Simulation summary

bare (111)-oriented copper surface, surface Cu atom (bonded to 9 Cu, and to Cl and Ge of the adsorbate; 0.1 Å above the adsorbate-free surface's top heavy atom; one of 2 alike) beside intact adsorbed GeCl2, surface concentration Γ = 1.14 nm⁻²
functional: r2SCAN on r2SCAN+rVV10 geometries
remark: at best metastable, as a reacted form is lower
Bader charge of Cu (ground state): 0.11 e
Bader charge of Cu (with the core hole, counting its charge): 0.62 e